Computed values

Q: What does PBEsol on r2SCAN+rVV10 geometries give for a wurtzite Al0.67Sc0.33N(0001) thin-film capacitor with its top and bottom Pt(111) electrodes shorted together (8 cation planes thick, ordered alloy with zigzag chains of the rarer cation, fcc Pt strained to fit the film, abrupt single-domain model, polarized from bottom to top, with one added H atom in the bottom electrode, one per 55 Å², neutral cell) (remark: not checked against measurements)?
A: The formation energy of the added H (relative to H2 at 0 K, uncorrected) is 0.17 eV.